First-principles data

HSE06-D3(BJ)//r2SCAN+rVV10 gives the reaction Ru(acac)2(CO)2 → Ru(acac)2(CO)* + CO (Ru(acac)2(CO)2 = bis(acetylacetonato)dicarbonylruthenium) on AlN(0001) fully covered by NH2 and NH3 in a 3:1 ratio, one per top Al site (cell footprint 1.00 nm²) (remark: r2SCAN+rVV10 missed its lab check on barriers; the polar slab has an unscreened field) an apparent activation energy relative to the separated reactants of 1.07 eV.

harmonic transition-state theory on RPBE//rev-vdW-DF2 gives the reaction CH3NH2* → CH3NH* + H* on N/Ti-terminated TiN(100) a log10 k_fwd (s⁻¹) at 200 °C of 2.6, a log10 k_fwd (s⁻¹) at 300 °C of 4.4, a log10 k_fwd (s⁻¹) at 400 °C of 5.7, a log10 k_b (s⁻¹ per site, unit coverages) at 300 °C of 7.9 and a base-10 logarithm of the reactive sticking coefficient at 300 °C of -9.7.

r2SCAN+rVV10 gives the reaction MoCl5 → MoCl4* + Cl* at a full inhibitor layer of 2,2,6,6-tetramethyl-3,5-heptanedione (enol) (bound by Hthd → C11H19O2* + ½ H2; 1.3 per nm²) on bare tungsten(110) (cell footprint 1.48 nm²) (remark: not checked against measurements; other bonds change too) a reaction energy from the separated reactants to the adsorbed products of -5.07 eV.

PBEsol predicts that polar orthorhombic Hf0.5Zr0.5O2 (space group 29) with a cation-site Ti fraction of 6.25% (Hf15Zr15Ti2O64 SQS (one configuration), (001) film, in-plane strain +3% biaxial, single domain, long axis labelled 1, polarization axis labelled 3 with its sense taken from the fluorite parent) (remark: not checked against measurements) has an elastic constant C44 of 74 GPa, an elastic constant C55 of 17 GPa and an elastic constant C66 of 74 GPa.

rev-vdW-DF2//r2SCAN+rVV10 gives the reaction Hf* + 4 Cl* + HI(g) → Hf vacancy + HfCl3I(g) + HCl(g) at a top Hf atom (originally bonded to 4 O and 3 Cl) on m-HfO2(-111) chlorinated to 9.2 Cl per nm² (simulation cell with a 1.31 nm² cross-section parallel to the surface) (remark: r2SCAN+rVV10 missed its lab check on which materials etch; includes the strain of a crowded layer; may include a rearrangement of the surface) an overall ΔE per removed atom of 0.94 eV.

ωB97X-D3(BJ) gives the product complex (PC) for the abstraction MoBr4(g) + H(g) → MoBr3(g) + HBr(g) (2S + 1 = 4) an entropy relative to the separated reactants at 298 K and 1 bar of -62.6 J/(mol K), a Σq_Hirshfeld (atoms of reactant 1) of -0.13 e and a net spin population (α − β) on the first reactant moiety of 2.99.

RPBE gives S substituting for Al at the coincidence interface of Al-terminated θ-CuAl2(001) with TiN(001) (one solute atom per 0.72 nm², matched at 1:4 surface cells, rotated by 0°, TiN strained by 0.3% and 0.3%) (remark: the same calculation in r2SCAN missed its lab check; an idealized interface, with no sites tried inside the TiN) a ΔW_sep per solute atom (Rice-Wang), solute on the TiN fracture surface, negative for embrittlement of -0.16 eV.

r2SCAN gives a Zn atom (bonded to 4 O; 2.85 Å from the defect) at an O vacancy holding one H (charge +1; as H on metal; the missing O was bonded to 2 Ga and 1 Zn; nearest metals Ga at 2.0 Å, Ga at 2.0 Å, Zn at 2.9 Å, Ga at 3.2 Å and Ga at 3.3 Å) in amorphous mixed oxide of indium, gallium and zinc in the atomic proportions 1:3:2 (remark: not checked against measurements; a learned potential made the glass; without the cell's charged background, about 0.2 eV higher per unit of positive charge; with the core hole its sign may differ) an initial-state Zn 1s core-level shift (CLS) from the mean Zn binding energy in the defect-free film of -0.03 eV and an initial-state Zn 1s core-level binding energy shift relative to the same atom in the defect-free structure of 0.07 eV.

ωB97X-D3(BJ) gives the exit-channel complex of the gas-phase AlH(CH3)2 + Zn(C2H5)2 → AlH(C2H5)(CH3) + Zn(C2H5)(CH3) ligand exchange (S = 0) a d(Zn–C) for the bond formed by the reaction of 2.25 Å and a Mayer bond order (MBO) of the Zn–C bond created during the reaction of 0.41.

RPBE on rescaled r2SCAN geometries gives a freestanding (110) thin film (t = 0.82 nm) of cubic ruthenium monosilicide (Pm-3m, #221) (4 ML thick) (remark: not checked against measurements) an energy per atom relative to the bulk crystal at 0 K of 0.283 eV per atom and an energy relative to bulk, normalised to the nominal surface area (T = 0 K) of 1.47 J/m2.

r2SCAN gives trigonal SrAl2H2 (P-3m1, #164) (r²SCAN geometry) an areal ballistic conductance for transport normal to the (0001) plane of 0.0484 ×10¹⁵ S/m², an areal ballistic conductance for transport normal to the (10-10) plane of 0.0592 ×10¹⁵ S/m², an areal ballistic conductance for transport normal to the (11-20) plane of 0.0591 ×10¹⁵ S/m² and an areal ballistic conductance for transport normal to the (10-11) plane of 0.0554 ×10¹⁵ S/m².

PBEsol ΔSCF on r2SCAN+rVV10 geometries predicts that a surface O atom (bonded to Si, and to Hf of the adsorbate; 0.3 Å below the adsorbate-free surface's top heavy atom) beside the adsorbed product of the step O-Hf(NEt2)3* + NH3 → O-Hf(NH2)(NEt2)2* + HNEt2 (earlier: Hf(NEt2)4 binds at O-H and loses NEt2 as HNEt2) on SiO2(101) (α-cristobalite, single SiOH: 4.9 nm⁻²) (adsorbate coverage of 0.61 per nm²) (remark: its lab check passed, but had no case like this; the product may have lower forms) has an E_B(O 1s) (adsorbate-free surface E_vac = 0, calibrated to one experimental line) of 536.40 eV and an O 1s core-level shift with respect to the substrate line of -1.54 eV.

PBEsol on HSE06 geometries predicts that a missing O atom adjacent to Al at the Ti position in anatase (titania) (charge +2, spin 1/2, about C1 symmetry, nucleus: Al with 5 O at 1.77 to 1.86 Å, part of the defect, 5.69 Å from the atom with the most spin) (remark: the defect's images may have set the spin's place; the isotropic part lacks core polarization) has an isotropic hyperfine parameter a for ²⁷Al of -0.26 MHz and a ²⁷Al dipolar hyperfine coupling b (A_∥ = a_iso + 2b) of 0.08 MHz.

LAK predicts that Ni2TaGa (Fm-3m) (r2SCAN structure) (remark: the lattice has imaginary phonons at 295 K in one or more functionals) has a resistivity–mean free path product, constant-λ approximation of 12.5 ×10⁻¹⁶ Ω m².

r2SCAN gives interstitial H next to interstitial H in Si2N2O (Cmc21) (charge 0, Cs symmetry, local vibrational mode: the only one, mainly a stretch of H-H) a Δω_harm (H → D at both defect H atoms) of -1312.6 cm-1 and a ν(H)/ν(D) (harmonic, H → D at both defect H atoms) of 1.414.

detailed balance with unit sticking on r2SCAN+rVV10//rev-vdW-DF2 gives EtCpH adsorbed on the Mo(110) surface (EtCpH: 1-ethylcyclopentadiene) (remark: the same calculation in rev-vdW-DF2 missed its lab check on binding energies) a base-10 logarithm of the desorption rate constant in s⁻¹ at 200 °C of -12.0, a base-10 logarithm of the desorption rate constant in s⁻¹ at 300 °C of -6.6 and a base-10 logarithm of the desorption rate constant in s⁻¹ at 400 °C of -2.9.